First-principles data

transition-state theory with Eckart tunneling on r2SCAN-D4//ωB97X-D3(BJ) predicts that the gas-phase reaction Al(CH3CH(CH3)O)(CH3)2 + cyclo[NHSiH2NHSiH2] → Al(NHSiH2NHSiH2CH3)(CH3CH(CH3)O)(CH3) (second reactant: a molecular model of a silazane ring of two Si; surface modeled: silicon nitride) (remark: not checked against measurements; a structure keeps a stray imaginary mode; overstated, as the saddle lies below the reactants) has a log10 of the rate constant in cm³ molecule⁻¹ s⁻¹ (100 °C, high-pressure limit) of -12.7, a log10 of the rate constant in cm³ molecule⁻¹ s⁻¹ (200 °C, high-pressure limit) of -13.5, a log10 of the rate constant in cm³ molecule⁻¹ s⁻¹ (300 °C, high-pressure limit) of -14.0 and a log10 of the rate constant in cm³ molecule⁻¹ s⁻¹ (400 °C, high-pressure limit) of -14.4. transition-state theory with Eckart tunneling on r2SCAN-D4//ωB97X-D3(BJ) predicts that the gas-phase abstraction Ru(EtCp)(dmpd) + H → Ru(CH3C(CH2)CHC(CH2)CH2)(EtCp) + H2 (dmpd: 2,4-dimethylpentadienyl) (remark: not checked against measurements) has a log10 of the rate constant in cm³ molecule⁻¹ s⁻¹ (100 °C, high-pressure limit) of -10.5, a log10 of the rate constant in cm³ molecule⁻¹ s⁻¹ (200 °C, high-pressure limit) of -10.5, a log10 of the rate constant in cm³ molecule⁻¹ s⁻¹ (300 °C, high-pressure limit) of -10.5 and a log10 of the rate constant in cm³ molecule⁻¹ s⁻¹ (400 °C, high-pressure limit) of -10.5.